First-principles data

a single gold adatom on copper (100) subjected to 1.5% in-plane biaxial compression was studied in transition-state theory on PBEsol with r2SCAN+rVV10's prefactor (remark: not checked against measurements), where its Γ_hop per path in the easiest direction at 25 °C equals 300 s⁻¹, its Γ_hop per path in the easiest direction at 100 °C equals 28000 s⁻¹, its Γ_hop per path in the easiest direction at 250 °C equals 5e+06 s⁻¹ and its Γ_hop per path in the easiest direction at 400 °C equals 8.8e+07 s⁻¹.